## SrBiO3 (space group R-3c, rhombohedral)
r2SCAN+SOC results
remark: The undoped crystal's own electrons and holes change the coefficient by 10 μV/K or more up to 10²¹ per cm³ at 300 K, up to 10²¹ at 600 K and up to 10²¹ at 900 K, and the second set's often at heavier doping and lower temperature too. Those values hang on the overlap, and on giving electrons and holes the same relaxation time. r2SCAN can close a real gap. HSE06 gives these bands no gap
thermoelectric power of the undoped crystal at room temperature: 5 μV K⁻¹
thermoelectric power of the undoped crystal at 600 K: 7 μV K⁻¹
thermoelectric power of the undoped crystal at 900 K: 6 μV K⁻¹

## Y2Cu2O2TeSe (space group P4mm, tetragonal), free carriers (electrons)
r2SCAN+SOC results
maximum PF/τ at room temperature: 14 ×10¹⁰ W/(m K² s)
maximum PF/τ at 600 K: 41 ×10¹⁰ W/(m K² s)
maximum PF/τ at 900 K: 67 ×10¹⁰ W/(m K² s)

## BaSn2S5 (space group Pccn, orthorhombic), 300 K
r2SCAN+rVV10 results
phonon frequency below which 50% of the heat is carried for a grain size of 100 nm: 41 1/cm
phonon frequency below which 90% of the heat is carried for a grain size of 100 nm: 150 1/cm

## CaTa2O6 (space group C2/m), electrons
r2SCAN+SOC results
maximum S²σ/τ at room temperature for abs(S) ≥ 100 μV/K: 14 ×10¹⁰ W/(m K² s)

## ZnP (space group Pbca)
DFT-HSE06 results
electronic contribution to the dielectric constant: 12.1
refractive index: 3.48
birefringence δ: 0.332
below-bandgap Fresnel reflectance: 0.306
electronic polarisability: 6.45 Å³ per formula unit

## ordered Mg0.5Zn0.5S (space group P3m1, trigonal)
DFT-r2SCAN results
dimensionless Fröhlich coupling strength for electrons: 0.724
electron polaron binding energy Ep: 34 meV
m*_pol (electron): 0.26 mₑ
dimensionless Fröhlich hole–phonon coupling constant: 1.59
binding energy E_pol of a hole polaron: 75 meV
m* (hole polaron): 1.8 mₑ

## Y2Pd2O5 (space group P4_2/m, tetragonal), 600 K
DFT-r2SCAN results
κ_lat: 3.6 W/(m·K)
monoisotopic lattice thermal conductivity: 3.6 W/(m·K)
κ_lat (grain size 100 nm): 2.9 W/(m·K)
lattice heat diffusivity: 1.2 mm²/s
constant-volume volumetric heat capacity ρc_v: 3.12 MJ/(m³ K)
heat-capacity-weighted anharmonic linewidth (% of frequency): 3.8

## WO3 (space group Pm-3m, cubic), oxygen 1s core state
DFT-HSE06 results
binding energy with respect to the top of the valence band: 526.65 eV

## TaSe3 (space group P21/m), at 600 K
r2SCAN+rVV10 results
remark: metallic, and in good metals electrons carry most of the heat; the lattice part leaves out scattering by electrons, so may be too high
lattice contribution to the thermal conductivity parallel to a: 1.4 W/(m·K)
b-direction phonon thermal conductivity kph: 6.2 W/(m·K)
κL,c: 1.4 W/(m·K)

## TbB3O6 (space group Pbcn)
DFT-r2SCAN results
O a-axis RMS displacement at 298 K: 0.082 Å
rms displacement of O along the b axis at 298 K: 0.088 Å
rms thermal displacement of O atoms parallel to c at 298 K: 0.075 Å

## Cs2CeCl6 (space group P-3m1, trigonal), free carriers (electrons)
HSE06+SOC results
remark: The electrons are so heavy that they may hop rather than move in bands, which the calculation assumes
thermopower at 900 K for a doping level of 1e+18 cm⁻³: -865 μV K⁻¹
thermopower at 900 K for a doping level of 1e+19 cm⁻³: -666 μV K⁻¹
thermopower at 900 K for a doping level of 1e+20 cm⁻³: -467 μV K⁻¹
thermopower at 900 K for a doping level of 1e+21 cm⁻³: -266 μV K⁻¹

## SrBi2Ta2O9 (space group Cmc2_1, orthorhombic), free carriers (electrons)
HSE06+SOC results
thermopower at room temperature for a doping level of 1e+18 cm⁻³: -534 μV K⁻¹
thermopower at room temperature for a doping level of 1e+19 cm⁻³: -336 μV K⁻¹
thermopower at room temperature for a doping level of 1e+20 cm⁻³: -147 μV K⁻¹
thermopower at room temperature for a doping level of 1e+21 cm⁻³: -47 μV K⁻¹

## La2Cu2O5 (space group Pbam, orthorhombic)
DFT-r2SCAN results
percent a-axis strain at 1% volumetric strain: 0.42
Δb/b (%) per 1% ΔV/V: 0.33
percent change in lattice parameter c per 1% change in volume: 0.25

## HfZrON2 (space group I4mm, tetragonal)
DFT-r2SCAN results
highest thickness-shear piezoelectric coupling K²: 0.0 %
maximum clamped-film piezoelectric constant e31,f: 0.01 C/m2
energy-harvesting figure of merit FOM_max: 0 GPa

## Ba2SrO3 (space group P-3m1, trigonal), 300 K
DFT-r2SCAN results
phonon frequency below which 50% of the heat is carried for a grain size of 100 nm: 79 1/cm
phonon frequency below which 90% of the heat is carried for a grain size of 100 nm: 333 1/cm

## CdSiN2 (space group Pna2_1, orthorhombic), 600 K
DFT-r2SCAN results
median mean free path (MFP) of heat-conducting phonons: 160 nm
median phonon group velocity (heat-carrying modes): 3.6 km s⁻¹
median relaxation time of heat-carrying phonons: 36 ps

## α-GdB3O6, 600 K
DFT-r2SCAN results
lattice contribution to the thermal conductivity parallel to a: 3.6 W/(m·K)
b-direction phonon thermal conductivity kph: 1.5 W/(m·K)
κL,c: 1.4 W/(m·K)

## ScV(PO4)2 (space group C2/m, monoclinic), 600 K
r2SCAN+U results
median mean free path (MFP) of heat-conducting phonons: 16 nm
median phonon group velocity (heat-carrying modes): 3.9 km s⁻¹
median relaxation time of heat-carrying phonons: 3.5 ps

## Sr2V2O7 (space group C2/m, monoclinic)
DFT-r2SCAN results
frequency ω of the strongest infrared-active mode: 752 1/cm
intensity of the strongest IR band: 3114 km/mol
total infrared intensity: 9590 km/mol
highest longitudinal-optic (LO) polar mode frequency: 965 1/cm

## YMoB4 (space group Pbam, orthorhombic), free carriers (electrons)
HSE06+SOC results
thermopower at room temperature for a doping level of 1e+18 cm⁻³: -562 μV K⁻¹
thermopower at room temperature for a doping level of 1e+19 cm⁻³: -367 μV K⁻¹
thermopower at room temperature for a doping level of 1e+20 cm⁻³: -189 μV K⁻¹
thermopower at room temperature for a doping level of 1e+21 cm⁻³: -68 μV K⁻¹

## Sr6CoRu2O12 (space group C2/m, monoclinic)
r2SCAN+U results
Sr a-axis RMS displacement at 298 K: 0.088 Å
rms displacement of Sr along the b axis at 298 K: 0.090 Å
rms thermal displacement of Sr atoms parallel to c at 298 K: 0.072 Å
Co a-axis RMS displacement at 298 K: 0.060 Å
rms displacement of Co along the b axis at 298 K: 0.061 Å
rms thermal displacement of Co atoms parallel to c at 298 K: 0.070 Å

## BaYb2NiO5 (space group Immm, orthorhombic)
DFT-HSE06 results
electronic contribution to the dielectric constant: 4.18
refractive index: 2.05
birefringence δ: 0.032
below-bandgap Fresnel reflectance: 0.118
electronic polarisability: 14.7 Å³ per formula unit

## CaHfO3 (space group R-3)
DFT-r2SCAN results
E_coh (SOC): 6.95 eV per atom

## alpha-ThSiO4, 300 K
DFT-r2SCAN results
intragranular κ_lat along the a axis (grain size 100 nm): 7.8 W/(m·K)
b-axis lattice thermal conductivity of a single 100 nm grain: 7.8 W/(m·K)
lattice thermal conductivity along the c axis within a single 100 nm grain: 9.1 W/(m·K)